Q: What does r²SCAN give for a Cl_Si center in PdSi in Pnma (remark: not checked against measurements; a lower pair with a displaced host atom isn't counted)?
A: The formation energy relative to that of Cl's most stable site (extreme Si-rich limit, where a native defect costs no energy) is 0.50 eV.

Task: estimate the r2SCAN-D4/SMD//B3LYP-D4 result for the aqueous SiF3-OSi(OH)3 + HF2⁻ reaction (Si–O cleavage, SiO2 cluster model) (2 further explicit waters, etchant at 1 mol/L, associative path) (remark: this method missed its lab check; in ωB97M-V/SMD it lies below a neighboring minimum, so is no barrier from that side).
Answer: Gibbs energy of the third transition state relative to the separated reactants (H transfer, 25 °C) -47.3 kJ/mol